Computed values

Formula  Symmetry  System  Functional  Remark  Isotropic ²⁹Si hyperfine parameter A_iso [MHz]  Anisotropic HF interaction constant b for ²⁹Si (defined by A∥ = a + 2b) [MHz]
diamond cubic Si  Fd-3m  interstitial Al, charge +2, spin 1/2, about Td symmetry, nucleus: Si with 4 Si at 2.35 to 2.36 Å, 4.54 Å from the atom with the most spin, mean of 12 alike  DD-PBE0 on HSE06 geometries  the isotropic part lacks core polarization  -2.65  -0.94
4H-SiC  -  N_C–Va_C complex, 4H polytype, charge 0, spin 1/2, on the hexagonal site of C and the quasi-cubic site of C, about Cs symmetry, nucleus: Si with 4 C at 1.87 to 1.90 Å, 3.06 Å from the atom with the most spin, mean of 2 alike  PBEsol on HSE06 geometries  rough, as it's sensitive to the k-mesh; the isotropic part lacks core polarization  -6.21  -2.49
β-Si3N4  -  Fe_Si center, charge -2, spin 2, about Cs symmetry, nucleus: Si with 4 N at 1.66 to 1.76 Å, 3.14 Å from the atom with the most spin, mean of 2 alike  PBEsol on HSE06 geometries  the isotropic part lacks core polarization  -4.74  -0.46